DFT results

rev-vdW-DF2//r2SCAN+rVV10 predicts that the ligand transfer F* + SiCl3(CH3) → Cl* + SiFCl2(CH3), which hands Cl to a top Ga atom (originally bonded to 5 F) on GaF3(01-12) at its fivefold site (2.01 nm² cell) (remark: not checked against measurements) has an energy of the most stable bound configuration located relative to reactants at infinite separation of -1.37 eV.
DFT-r2SCAN predicts that an O atom (bonded to 2 Ga and 1 Zn; 3.19 Å from the defect) at interstitial H (charge +1; as a hydroxyl; nearest metals Ga at 2.3 Å, Ga at 2.5 Å, Ga at 2.5 Å, Ga at 2.7 Å and Zn at 2.8 Å) in non-crystalline Ga-Zn oxide of metal composition Ga:Zn = 2:1 (remark: such values missed their lab check; a learned potential made the glass; includes a lasting rearrangement of the glass) has a NQCC C_Q for ¹⁷O of 4.04 MHz and an EFG tensor asymmetry of 0.59.
rev-vdW-DF2 gives the surface reaction TaI5* → TaI4* + I* on aluminum-terminated Al3Ta(110) precovered with 3.6 CH3CH(CH2)CH3/nm² (periodic surface cell of 1.4 square nanometres) (remark: this method missed its lab check on clean surfaces' barriers; the layer rearranges into a higher form than its reference, and a lower one may exist; any barrier to entering the layer is left out) an E_TS − E(gas-phase reactant) of -0.51 eV.
RPBE on r2SCAN geometries gives iridium diffusion by exchange with a vacancy in tetragonal TiAlN2 (titanium aluminum nitride) (space group I41/amd, no. 141) (ordered compound, not a random alloy, X_N–V_N pair (X = migrating atom)) (remark: not checked against measurements; activation energies built on it missed their lab check) an activation energy for migration in three dimensions of 3.36 eV and an E_saddle,max (solute hops) − E_min (solute–vacancy pair) of 1.09 eV.
DFT-r2SCAN gives an added Zn atom in a-Na2Si2O5 (total charge +2, E_F halfway between the band edges, sample mean over cells with the metal at each cell's lowest-energy site) (remark: not checked against measurements; a learned potential made the glass) a dissolution energy relative to bulk Zn of 0.20 eV and a solution energy relative to a free Zn atom of -1.27 eV.
DFT-r2SCAN gives an O atom (neighbours Ga at 1.85 Å (which has 4 O), Zn at 2.02 Å (4 O), Ga at 2.15 Å (6 O), In at 2.17 Å (5 O); 3.77 Å from the defect) at an O vacancy (charge +2; the missing O was bonded to 1 In, 2 Ga and 1 Zn; nearest metals In at 2.0 Å, Ga at 2.0 Å, Zn at 2.2 Å, Ga at 2.4 Å and Ga at 3.4 Å) in a-InGaZnO (In:Ga:Zn = 2:3:1) (remark: such values missed their lab check; a learned potential made the glass; includes a lasting rearrangement of the glass) a NQCC C_Q for ¹⁷O of -2.21 MHz and an EFG tensor asymmetry of 0.21.
DFT-HSE06 predicts that Se migration by the vacancy mechanism in zinc-blende GaP (space group F-43m) (path: the lowest for long-range travel, on P's site, paired with a vacancy of P, charge -2) (remark: a rival form or path lies close; not checked against measurements) has a migration volume (positive if pressure raises the barrier) of -2.8 Å3, a minimum ∂E_m/∂ε_biax over orientations, (001) plane, tensile strain positive of -6 meV/%, a dE_m/dε for in-plane biaxial strain, (001) plane (ε > 0 in tension, max. over orientations) of 43 meV/%, a min. dE_m/dε over orientations (uniaxial stress ∥ [110], tensile ε > 0) of -98 meV/% and a largest (most positive) strain coefficient of the migration energy among orientations, under uniaxial tension along [110] of 130 meV/%.
r2SCAN+rVV10 predicts that a top Al atom (originally bonded to 6 F) carrying 1 I (the surface has 1 F fewer) on six-coordinate site of α-AlF3(01-12) (in-plane supercell area: 1.92 nm2) has a q_Bader(Al) of 2.60 e, an outward movement of the Al atom of -0.02 angstrom, a shortest aluminum–surface bond length of 1.83 angstrom and a number of surface bonds retained by the Al atom of 5.
r2SCAN-D4//ωB97X-D3(BJ) gives the reactant complex of the gas-phase abstraction Al(CH3CH(CH3)O)(CH3)2 + H → Al(CH3C(CH3)O)(CH3)2 + H2 (doublet spin state) (remark: not checked against measurements) an enthalpy relative to the separated reactants at 298 K of -50.0 kJ mol⁻¹.
r2SCAN+rVV10 gives antipolar orthorhombic (Pbca) HfO2 with Y on 3.12% of the cation sites and H on 1.56% of the anion sites (stress-free, one quasi-random Hf31YO63H cell) (remark: not checked against measurements) a minimum pseudocubic lattice parameter of 4.999 angstrom, a median of the three pseudocubic lattice parameters of 5.058 angstrom and a longest pseudocubic lattice parameter of 5.224 angstrom.
B2GP-PLYP-D3(BJ)//ωB97X-D3(BJ) predicts that the gas-phase dissociative ionization e⁻ + NbCl4(OiPr) → NbCl3(OiPr)⁺ + Cl + 2 e⁻ (remark: not checked against measurements) has a 0 K thermochemical threshold energy of 10.01 eV.
rev-vdW-DF2 predicts that an ordered monolayer of the phosphonic acid C4H11O3P (R-PO(OH)2 → RPO3H* + H*, R = butyl, H* on a surface anion) on bare tetragonal SrTiO3(001), TiO2-ended (packing density 3.3 molecules/nm², 1 per supercell) (remark: not checked against measurements) has a ΔE_rxn per molecule (vs uncoated surface + gas, negative if favourable) of -3.38 eV and a reaction energy per unit area relative to the uncoated surface and gas-phase molecules (negative = favorable) of -11.2 eV/nm².
RPBE gives W diffusion along the Σ11 (332)[1-10] symmetric tilt grain boundary in bcc Mo (remark: the same calculation in r2SCAN missed its lab check) a segregation energy referenced to the solute's lowest-energy site in bulk Mo (negative values favor segregation) of 0.01 eV.
ωB97M-V//r2SCAN+rVV10 gives adsorbed TaF5 on a bare monoclinic HfO2 (-111) surface (coverage 0.76 per nm², reacted: split into TaF4 (on Hf and O) and F (on Hf), 1 Ta-F bond opened) (remark: not checked against measurements; counts from the monomer, though the vapour can be largely dimers; other products may be lower) a ΔE_ads, reactive, from the gas phase (exothermic < 0) of -4.11 eV.
RPBE on r2SCAN geometries predicts that Ca migration by the vacancy mechanism in Cu (space group Fm-3m) (on Cu's site, paired with a vacancy of Cu) (remark: the same calculation in r2SCAN missed its lab check on differences between solutes) has an activation energy of diffusion with equilibrium vacancies of 1.10 eV and a Q at fixed vacancy concentration of 0.13 eV.
ωB97M-V//ωB97X-D3(BJ) gives the exchange reaction WOCl4(g) + Ga(CH3)3(g) → WO(CH3)Cl3(g) + Ga(CH3)2Cl(g) (remark: not checked against measurements; one step's saddle wasn't found in DFT) an enthalpy of the singlet transition state for step 2 of 2 relative to the separated reactants at 298 K of -5.3 kJ mol⁻¹.